## a C vacancy with added H near the interface of SiO2 on the polar faces of 4H-SiC, 3.8 Å into the 4H-SiC from interface 1, the Si face, (0001), of 4H-SiC against SiO2
HISS results
remark: one site in one model; a metastable level in HSE06; the same calculation in HSE06 missed its lab check
+3/+2 trap level above the valence band edge of 4H-SiC: 0.96 eV
+2/+1 trap level above the valence band edge of 4H-SiC: 0.92 eV